[DFT (PBEsol)] TiRh6Al5 [Cmmm], (010) surface, 19.0 Å film: specific surface energy = 1.87 J/m²
[DFT (PBEsol)] MoNiCu2 [P4mm], (110) surface, 5.5 Å film: specific surface energy = 2.52 J/m²
[hybrid DFT (HSE06)] MgHg2Zn2Te5 [R3m, rhombohedral], (11-20) surface plane, slab thickness = 8.9 Å: specific surface energy = 0.20 J/m²
[r²SCAN+rVV10] ordered PbSe0.4Te0.6 [I4/mmm, tetragonal], (100) surface plane, slab thickness = 8.9 Å (remark: doubtful: it includes the strain energy of another functional's geometry): specific surface energy = 0.40 J/m²